dissociation of cyclic CH(SiCl2)CHCHCHCH* into (Cp)* + SiCl2* on Si/Ti-terminated Ti5Si3(0001) by r2SCAN+rVV10//rev-vdW-DF2 (remark: not checked against measurements; run without spin, with rev-vdW-DF2's change with spin added; the program warned about an electronic state) → reaction energy (each species adsorbed separately) -1.21 eV
a-SiO2 with 4.1 surface OH sites per nm², etch step (*O)2SiF2 + H(g) → (*O)SiHF2 + *O• (H• breaking the Si-O back bond, from the Si side; once the site has reacted with 1 HF), initial bond lengths of one Si at the site: Si–F 1.57, 1.58 Å and Si–O 1.60, 1.61 Å, 1.61 Å bond cleaved, 1.45 nm² cell by HSE06-D3(BJ)//r2SCAN+rVV10 with a CCSD(T) cluster correction (remark: not checked against measurements; its electronic state is in doubt; one patch of a glass that a learned potential made; one site of one small amorphous model; other bonds change too; the surface is metastable, as it has a lower form) → reaction energy (from the separated reactants to the product) 1.96 eV
ZrI* → Zr* + I* on Al-terminated D0₂₃-ZrAl3(110) by rev-vdW-DF2 (remark: this method puts whole depositions too far uphill) → reaction energy (each species adsorbed separately) 0.62 eV
(2×2) N-adatom reconstruction of AlN(0001) (otherwise H-covered), reaction C2H5* + H* → C2H6(g) (recombinative desorption) at an adatom and the nearest rest atom (N-C2H5 and Al-H), A = 1.00 nm² per surface cell by HSE06-D3(BJ)//r2SCAN+rVV10 (remark: not checked against measurements) → reaction energy (to the separated products) 2.01 eV, reaction energy (to the adsorbed products, before desorption) 1.51 eV, desorption energy of the gaseous product 0.50 eV
silicon (100) surface in the 2×1 reconstruction with one hydrogen atom at each end of every dimer, etch step (*Si)2(*SiH)SiH + H2O2(g) → (*Si)(*SiH)SiH(OH) + *Si(OH) (H2O2 breaking the Si-Si back bond; biaxially strained by +2%), simulation cell of 1.23 nm² by rev-vdW-DF2//r2SCAN+rVV10 (remark: not checked against measurements) → reaction energy (from the separated reactants to the product) -4.03 eV
SiH4(ads) → SiH3(ads) + H(ads) on Mo(321) at a Si precoverage of 5.4 nm⁻², in-plane cell area 1.11 nm² by r2SCAN+rVV10//rev-vdW-DF2 (remark: not checked against measurements; an adsorbed state may be short-lived; it may split as it lands) → reaction energy (each species adsorbed separately) -1.09 eV
CH3O* → HCHO* + H* on the Al-terminated Ni2Al3(10-11) surface by r2SCAN+rVV10//rev-vdW-DF2 (remark: not checked against measurements) → reaction energy (each species adsorbed separately) 0.13 eV
ZnSnO3 with an amorphous structure, reaction Sn-O + HF → Sn-F + H-O of one molecule with one Sn-O bond, for cleavage of one 2.03 Å bond chosen for its low final-state energy, with attack on Sn bound to 5 O and the leaving O bridging 3 Sn at 114° and 144° to the cleaved bond by r2SCAN+rVV10 (remark: this method missed its lab check on reaction energies; a learned potential made the glass; other bonds change too; the search is unsure in glasses with a metal; the molecule splits at another bond first; the attacked bond doesn't fully break) → reaction energy (from the free gas and the empty glass, negative if favourable) -1.05 eV
fivefold site on the (01-12) surface of GaF3, ligand transfer F* + NbCl5 → Cl* + NbFCl4, which hands Cl to a top Ga atom (originally bonded to 5 F), surface area of 2.01 nm² per cell by ωB97M-V//r2SCAN+rVV10 (remark: not checked against measurements; the ligand ends on another atom) → reaction energy (from the separated reactants to the separated products) -0.54 eV
HCHO* → CH2* + O* on the N-terminated ε-TaN(10-11) surface by r2SCAN+rVV10//rev-vdW-DF2 (remark: not checked against measurements) → reaction energy (each species adsorbed separately) -1.47 eV
SnO2 with an amorphous structure, reaction Sn-O + H2 → Sn-H + H-O of one molecule with one Sn-O bond, attack on the Sn of an SnO5 unit at one 2.05 Å bond chosen for a low saddle point, leaving O shared by 3 Sn at 102° and 131° to that bond by r2SCAN+rVV10 (remark: this method missed its lab check on reaction energies; a learned potential made the glass; other bonds change too; the search is unsure in glasses with a metal; reducing the cations instead may be far more favourable; the attacked bond doesn't fully break) → reaction energy (from the free gas and the empty glass, negative if favourable) -0.57 eV
W(110) with 0.9 F per nm² on its terrace, etch step *WOF2 + *F → WOF3(g) (the W is an adatom, and takes F from the terrace), 1.13 nm² cell by RPBE//r2SCAN+rVV10 (remark: not checked against measurements) → reaction energy (to the adsorbed products, before desorption) 0.18 eV, reaction energy (to the adsorbed product in its lowest form found) -0.14 eV
2×1 reconstruction of the clean Ge(001) surface, reaction In (second layer) + Ge (top layer) → In (top layer) + Ge (second layer) (direct exchange between the top two layers; the two bonded atoms swap places directly, with no adatom or vacancy to help), A = 2.56 nm² per surface cell by rev-vdW-DF2//r2SCAN+rVV10 (remark: not checked against measurements; the reference surface relaxed to a lower form) → reaction energy -0.43 eV, reaction energy (to the product, at the best site found) -0.51 eV
bond cleavage in adsorbed SiBr2I2 yielding SiBr2I* + I* on the Mo/Si termination of tetragonal MoSi2(110) by rev-vdW-DF2 (remark: not checked against measurements) → reaction energy (each species adsorbed separately) -0.70 eV
bare anatase TiO2(001) surface, etch step *Ti + *OH + HBr(g) → *Ti-Br + H2O(g) (HBr turning OH into H2O; once the site has reacted with 1 HBr), surface area of 1.28 nm² per cell by r2SCAN+rVV10 (remark: not checked against measurements; other bonds change too; the surface is metastable, as it has a lower form) → reaction energy (from the separated reactants to the separated products, at the best site found) -0.24 eV
organosilicate glass (SiCOH) with CH2 as a quarter of its bridges (modelled as Si32C16O48H32), reaction Si-C + CH3OH → Si-OCH3 + H-C of one molecule with one Si-C bond, mean over 3 typical bonds by r2SCAN on r2SCAN+rVV10 geometries (remark: the same calculation in r2SCAN+rVV10 missed its lab check on reaction energies; the glass is a bond-switching model) → reaction energy (from the free gas and the empty glass, negative if favourable) 0.05 eV
amorphous Si4O5N2, reaction Si-O + HBr → Si-Br + H-O of one molecule with one Si-O bond, at one 1.64 Å bond picked as typical, with the attacked Si bonded to 3 O and 1 N, and the leaving O to 2 Si at an angle of 117° to the bond by PBE0-D3(BJ) on r2SCAN+rVV10 geometries (remark: the same calculation in r2SCAN+rVV10 missed its lab check on reaction energies; a learned potential made the glass) → reaction energy (from the free gas and the empty glass, negative if favourable) 1.74 eV
Ge(110), with one H on each top Ge atom, etch step (*Ge)(*GeH)GeBr2 + Br2(g) → (*Ge)GeBr3 + *GeHBr (Br2 breaking the Ge-Ge chain bond; once the site has reacted with 1 HBr), 1.36 nm² cell by RPBE//r2SCAN+rVV10 (remark: not checked against measurements; other bonds change too) → reaction energy (from the separated reactants to the product) -1.52 eV
La2Si2O7 with an amorphous structure, reaction Si-O + CH3OH → Si-OCH3 + H-O of one molecule with one Si-O bond, one reaction site chosen for a low transition state: 1.62 Å bond, attacked Si 4-fold coordinated by O, leaving O linked to 1 Si and 2 La, making angles of 85° and 125° with the bond by r2SCAN+rVV10 (remark: this method missed its lab check on reaction energies; a learned potential made the glass; other bonds change too; the search is unsure in glasses with a metal) → reaction energy (from the free gas and the empty glass, negative if favourable) -0.68 eV
SiHF* dissociation to SiH* + F* over Si-terminated HfSi(210) (lattice constants b < c < a) by optB88-vdW//rev-vdW-DF2 (remark: not checked against measurements) → reaction energy (each species adsorbed separately) -0.25 eV
the reaction AlH3I* + Cu* → AlH2I* + CuH* on Al/Cu-terminated η2-CuAl(001) (axes b < c < a) by optB88-vdW//rev-vdW-DF2 (remark: this method puts whole depositions too far uphill) → reaction energy (each species adsorbed separately) -0.25 eV
bare hexagonal La2O3(0001), etch step (*Br)3(*O)2(*OH)2La → the surface without it + LaBr3(g) (LaBr3 leaving; once the site has reacted with 3 HBr), 1.20 nm² cell by rev-vdW-DF2//r2SCAN+rVV10 (remark: not checked against measurements; other bonds change too) → reaction energy (to the separated products) 4.39 eV
SiF3CH3(ads) → SiF2CH3(ads) + F(ads) on clean Si-terminated ZrSi2(021), axes c < a < b by r2SCAN+rVV10//rev-vdW-DF2 (remark: not checked against measurements) → reaction energy (each species adsorbed separately) -0.80 eV
Me-amd* → CH3NC(CH3)NCH2* + H* on Co/Si-terminated CoSi2(110), Me-amd: N,N'-dimethylacetamidinate by RPBE//rev-vdW-DF2 (remark: not checked against measurements) → reaction energy (each species adsorbed separately) -0.05 eV